{"formula": "AlBrI₃ on Al-terminated Al₃Ta(110)", "xc": "rev-vdW-DF2", "remark": "a bond is so stretched that an adsorbate may be little more than its pieces; some starts fell apart, so it may be short-lived", "shortest bond from adsorbate Al to surface Ta [Å]": 2.72, "shortest bond from adsorbate Al to surface Al [Å]": 2.99, "shortest bond from adsorbate Br to surface Al [Å]": 2.61, "shortest bond from adsorbate I to surface Al [Å]": 2.87, "longest Al-I bond length within the adsorbate [Å]": 3.17}